Simulation summary

* Sr₂CaAl₉ in R-3m: HISS DOS near E_F (about ±0.4 eV) 0.325 states/eV per atom
* AgAuCu₂In₈ in I4/mmm: DFT (r2SCAN) density 8.389 g/cm³, mean distance to the closest neighbouring atom 2.752 Å, lattice parameter a 6.385 Å, lattice constant c 13.11 Å, average distance between Au and its 8 nearest neighbours 2.851 Å, average distance between Ag and its 8 nearest neighbours 2.847 Å
* In3Ga5P2As6 in P1, Si substituting for In (site 3 of 3), 1 in 6: DFT (r2SCAN) lattice parameter a 4.076 Å, b lattice parameter 9.120 Å, lattice constant c 10.77 Å, ⟨d⟩ from the doped site to its 4 NNs 2.376 Å, change in average atomic volume -1.031 %
* Au2Cu in I4/mmm, Ga substituting for Au, 1 in 18: DFT (r2SCAN) DOS near E_F (about ±0.4 eV) 0.290 states/eV per atom
* Zr₃NiSi₃ in C2/m: r²SCAN+rVV10 DOS near E_F (about ±0.4 eV) 0.460 states/eV per atom
* La₄PdAg₃ in P4/mmm, (110) slab, slab thickness = 10.6 Å: DFT-PBEsol theoretical energy gap 0.00 eV
* NbMnIrAl in F-43m: hybrid DFT (HSE06) (remark: doubtful: the average over energy may be far from the value at the Fermi level itself, and can even change the other way) DOS near E_F (about ±0.4 eV) 0.014 states/eV per atom
* CdBi₂PbO₆ in R3, phosphorus on the oxygen site (site 1 of 2), sublattice concentration 1/24: DFT-PBEsol total spin magnetic moment of the cell 1 Bohr magnetons, largest local magnetic moment (spin contribution) 0.254 Bohr magnetons
* Ba7BiSb2O2 in I4/mmm, neutral Sb vacancy, 24-atom cell: optPBE-vdW (remark: doubtful) DOS near E_F (about ±0.4 eV) 0.590 states/eV per atom
* MgScZrIr in F-43m, (110) slab, slab thickness = 18.8 Å: HISS (remark: doubtful: the cells may differ in a second way, such as a distortion that only some of them made, so their differences needn't come from the stated change) work function Φ 3.02 eV
* MoAl in Fd-3m, (110) slab, slab thickness = 6.5 Å: HSEsol theoretical energy gap 0.00 eV
* SiSn in Fmmm, (001) slab, 16.4 Å layer with hydrogen surface passivation: DFT (r2SCAN) surface formation energy with respect to the bulk and H₂ molecules 0.818 J m-2
* Ti₆Ru₅Ir in Immm, (001) slab, slab thickness = 19.4 Å: r²SCAN+SOC work function Φ 4.52 eV
* SnHg₃Se₄ in Pmn2₁, (110) slab, slab thickness = 11.4 Å: hybrid DFT (HSE06) theoretical energy gap 1.48 eV
* KFeO₂ in I-42d, rubidium on the potassium site, sublattice concentration 1/8: HISS theoretical widest band gap in the vicinity of the Fermi level 5.569 eV, theoretical energy separation between the highest filled and lowest empty states 5.569 eV, total spin magnetic moment of the cell 0.000 Bohr magnetons, largest local magnetic moment (spin contribution) 3.956 Bohr magnetons
* BaCoGa₂ in P2₁/m: DFT-PBEsol DOS near E_F (about ±0.4 eV) 0.754 states/eV per atom
* CaSnO3 in R-3, (11-20) surface, 5.5 Å film: hybrid DFT (HSE06) mean distance to the closest neighbouring atom 2.046 Å, film thickness measured between the outermost atomic centers 4.651 Å, shortest interatomic contact 1.960 Å
* CoPtCu in P4mm: SevenNet-0 (machine-learned potential) G_VRH 53.71 GPa, aggregate Young's modulus Y (VRH) 146.4 GPa, C11 288.3 GPa, C12 106.2 GPa, C13 154.9 GPa, C33 201.4 GPa
* Hf3TaS7Se in P3m1, Br substituting for S (site 4 of 7), 1 in 28: HSE06+D3(BJ) (remark: doubtful: the average over energy may be far from the value at the Fermi level itself, and can even change the other way) DOS near E_F (about ±0.4 eV) 0.121 states/eV per atom
* Tl8S2TeSe in P-1: PET-MAD-S 1.6 (machine-learned potential) bulk modulus B 17 GPa
* MgIrZn in Imma, gold on the iridium site, 8.33% Au doping: HSE12 DOS near E_F (about ±0.4 eV) 0.298 states/eV per atom
* Ti₄Co₇Ge₆ in Im-3m, gallium on the titanium site, sublattice concentration 1/8: DFT-PBEsol DOS near E_F (about ±0.4 eV) 0.743 states/eV per atom
* Sc₂SiS in R-3m: DFT-PBEsol C13 70.01 GPa, C33 153.5 GPa, C44 80.52 GPa, Hill-averaged Poisson ratio 0.317, longitudinal acoustic velocity (polycrystalline average) 6.432 km s⁻¹, polycrystalline shear wave velocity 3.328 km s⁻¹
* orthorhombic YPdAl: DFT (r2SCAN) lattice parameter a 6.942 Å, b lattice parameter 4.447 Å, lattice constant c 7.702 Å
* ZrHfO₄ in I4₁/a: DFT-PBEsol formation energy from the elements -3.59 eV per atom
* Sc3AgIn2 in P4/mmm, (110) surface, 9.5 Å film: rMS-RPBEl theoretical energy gap 0.00 eV
* V₂WMoSi₈ in P2/m, tin on the silicon site (next to 1 Mo, 5 Si, 2 V and 2 W), sublattice concentration 1/16: DFT-PBEsol DOS near E_F (about ±0.4 eV) 0.337 states/eV per atom
* AgBiF₄ in I4₁md, (110) slab, slab thickness = 10.8 Å: hybrid DFT (HSE06) E_vac − E_CBM 3.20 eV
* LaCoNiP2 in I-4m2: PET-OMat-S (machine-learned potential) volume 16.1 Å³/atom
* ScInCrF₆ in C2, neutral interstitial fluorine, cell size N_atoms = 27: DFT (LDA) total spin magnetic moment of the cell 11 Bohr magnetons, largest local magnetic moment (spin contribution) 3.956 Bohr magnetons
* HfRuGa in P-62m: TASK DOS near E_F (about ±0.2 eV) 0.243 states/eV per atom
* Mg2Cd2S3Se in Cm: r²SCAN+D3(BJ)-ATM effective mass of electrons 0.21 m₀